Calculated properties

We ran r2SCAN on tungsten incorporated on the silicon sublattice (W_Si) in tetragonal moly disilicide [No. 139] (remark: not checked against measurements) and found that its ΔE_f relative to the most stable W site (Mo-rich limit set by E_f = 0 for a native defect) is 0.00 eV, its ΔE_f relative to the most stable W site (Si-rich limit set by E_f = 0 for a native defect) is 8.54 eV and its E_f − E_f,min for W sites at mid-range chemical potentials is 4.12 eV.